Computed values

formula; space group; system; functional; remark; result
monoclinic HfO2; P21/c; N on O's site next to Sc on Hf's site, charge -1, spin 1/2, on the O site with 4 Hf at a mean 2.20 Å, about C1 symmetry, nucleus: Hf with 6 O at 2.03 to 2.29 Å and 1 N at 2.13 Å, 2.13 Å from the atom with the most spin; DD-PBE0 on HSE06 geometries; "this charge is never the stable one; the isotropic part lacks core polarization"; "Hf-177 isotropic HFCC -15.9 MHz; ¹⁷⁷Hf dipolar HFC A_dip (A∥ = A_iso + 2A_dip) 0.94 MHz"
adsorption structure of SiH2Cl2 on bare, non-hydroxylated β-Si3N4(10-10); -; associative (non-dissociative) adsorption at 0.76 nm⁻²; HSE06-D3//r²SCAN+rVV10; "not checked against measurements; at best metastable, as a reacted form is lower in r2SCAN+rVV10"; electronic adsorption energy ΔE_ads, exothermic negative -1.23 eV
a bilayer of H-MoSeTe (Te-Mo-Se from the bottom) on H-MoSeTe (Se-Mo-Te from the bottom) with its upper layer shifted 1/6 of the cell's long diagonal from AbA AbA stacking; -; sites lettered from the bottom, anions in capitals, AbA BcB is at 1/3; r²SCAN+rVV10; not checked against measurements; "energy relative to AbA BcB stacking 42.44 meV per unit cell; interlayer separation measured between the facing planes of atoms 4.021 Å; potential step (top vacuum minus bottom vacuum) -4.6 mV"
CdTe; -; Re_Cd, total spin moment of 0 μB in the +1 charge state and 1 μB in the 0 charge state, with a metastable structure in the 0 charge state; HSE06; "a lower electronic state was found; such values missed their lab check"; emission FWHM at 0 K for hole capture in charge state 0 0.12 eV
GaN; P63mc; primary knock-on gallium atom, wurtzite, knock-on atom bonded to 4 N, 192-atom cell, 0 K, recoil along [-0.7 1 -0.3 0.12] (50° from a bond direction), path passing 0.8 Å from the Ga atom 3.1 Å ahead; r²SCAN molecular dynamics; -; "maximum displacement of the primary knock-on atom after a recoil of 11.9 eV 1.87 Å; maximum displacement of the primary knock-on atom after a recoil of 14.3 eV 2.05 Å; maximum displacement of the primary knock-on atom after a recoil of 17.2 eV 2.25 Å; maximum displacement of the primary knock-on atom after a recoil of 20.6 eV 2.48 Å; maximum displacement of the primary knock-on atom after a recoil of 24.8 eV 2.74 Å; maximum displacement of the primary knock-on atom after a recoil of 29.7 eV 3.05 Å"
rutile GeO2; P42/mnm; Zn_Ge, charge +1, spin 3/2, about C2h symmetry, nucleus: O with 2 Ge at 1.84 to 1.89 Å and 1 Zn at 1.95 Å, 2.53 Å from the atom with the most spin, mean of 2 alike; PBEsol on HSE06 geometries; "another electronic state than HSE06's; not a gapped ground state in this method"; "a_iso(¹⁷O) -6.97 MHz; anisotropic ¹⁷O hyperfine coupling constant b (A∥ = a + 2b) -6.33 MHz; CQ(¹⁷O) 7.62 MHz; Voronoi spin population of the atom 0.171 electrons"
zinc blende AlN with Mg on 8.33% of the cation sites and Sn on 8.33% of the cation sites; -; stress-free, one quasi-random Al40Mg4Sn4N48 cell; r2SCAN; the same calculation in HSE06 missed its lab check; theoretical Eg (counting any defect levels) 2.65 eV
pristine W(110); -; "C atom (bonded to 3 H and N; one of 6 alike) of intact adsorbed HfCp(NMe2)3, adsorbate coverage of 0.88 per nm²"; r²SCAN ΔSCF on r²SCAN+rVV10 geometries; "not checked against measurements; partly dissociated, with a bond stretched by over 18%; the hole is probably overscreened in this small cell; a charge-transfer final state, so the main line may lie higher"; "work-function-corrected C 1s BE shift (adsorbate-free surface Φ added) relative to C coordinated to 3 H and one N in tris(dimethylamino)cyclopentadienylhafnium vapor 0.09 eV; final-state (screening) part of the C 1s shift (relative to C bonded to 3 H and N in gaseous HfCp(NMe2)3, after adding the adsorbate-free surface's work function) -1.40 eV"
fluorinated (-111) surface of monoclinic ZrO2 with 18.0 F atoms per nm²; -; "reaction Zr(PEt3)* + 4 F* → Zr vacancy + ZrF4(PEt3)(g) at a top Zr atom (originally bonded to 6 F; already out on the surface, 6.4 Å from its lattice site), with surface reconstruction, 1.33 nm² surface cell"; HSE06-D3(BJ)//r²SCAN+rVV10; "not checked against measurements; a state may be metastable; the surface has many rebuilt forms, and lower ones may exist; the surface is metastable, as it has a lower form"; E_des of the etch product 3.50 eV
single Cu adatom on Zn-substituted Al(111) (Zn in 1/4 of the top layer); -; -; RPBE; "not checked against measurements; the added element's arrangement is assumed"; "lowest-barrier direction's hop activation energy 0.148 eV; surface exchange barrier 0.182 eV"
RhSi; Pnma; vacancy-mediated migration of Zn, Si sublattice, paired with V_Si, lattice parameters b < a < c, rich limits at the elemental references or the onset of spontaneous vacancy formation, other compounds not considered; r2SCAN; "this method missed its lab check; diffusion in real samples may be far faster"; "activation energy for diffusion including vacancy formation in the rhodium-rich limit 1.99 eV; activation energy for diffusion including vacancy formation in the silicon-rich limit 3.68 eV"
interstitial H near the interface of amorphous Al2O3 on bixbyite In2O3(001); -; 0.4 Å into the amorphous Al2O3 from interface 2, bonded to 1 O at charge +1, bonded to 1 In at charge -1; HSE06; one site in one model; "total spin magnetisation in charge state -1 0.00 μB; H–In bond length, the shortest bond of the H atom, in charge state -1 1.696 Å; IAO atomic charge of H for the defect in charge state -1 -0.20 e"